First-principles data

When ordered Al0.75In0.25N (Cm) (uniaxial [010] strain of +1.5%, laterally clamped) is calculated with r²SCAN (remark: doubtful), the hole effective mass (harmonic mean over directions) is 1.193 mₑ.